Simulation summary

Compound & Symmetry & System & Theory & Remark & Result \\
\hline
α-quartz silica & - & defect pair of C on the Si site and Zr on the Si site, charge 0, C1 symmetry, local vibrational mode: the 2nd highest of 5, mainly a stretch of O-C, in a phonon gap & r²SCAN & its lab check passed, but had no case like this; the structure may be metastable in r2SCAN & ¹²C→¹³C isotope shift of the harmonic frequency for the defect's C atom -16.4 1/cm \\
4H-SiC & P63mc & Ga on Si's site next to interstitial C, 4H polytype, charge -1, Cs symmetry, local vibrational mode: the highest of 2, mainly a stretch of C-C & r²SCAN & - & ¹²C→¹³C isotope shift of the harmonic frequency for the defect's C atom -30.0 1/cm; harmonic frequency shift on substituting ¹³C for ¹²C at a neighbouring site 1.34 Å from the defect C atom -29.9 1/cm \\